Computed values

TiWS2Te2 (space group P-6m2), +1% uniaxial strain parallel to [11-20] | HSEsol | calculated electronic band gap: 0.00 eV
Zr2PdAl3 (space group R-3m) | HSE06 | average DOS within approximately ±0.2 eV of the Fermi level: 0.591 states/eV per atom | Voigt–Reuss–Hill shear modulus: 84.34 GPa | Young's modulus (Voigt–Reuss–Hill average): 209.2 GPa | elastic constant C11: 247.9 GPa | elastic constant C12: 60.58 GPa | elastic constant C13: 82.99 GPa